Calculated properties

reaction HI* → H* + I* on Mo(110) precovered with 1.1 PhMe per nm², simulation cell of 1.75 nm² in the surface plane; r²SCAN+rVV10//rev-vdW-DF2 (remark: the same calculation in rev-vdW-DF2 missed its lab check on clean surfaces' barriers; any barrier to entering the layer is left out); transition-state energy relative to the gas-phase reactant -0.90 eV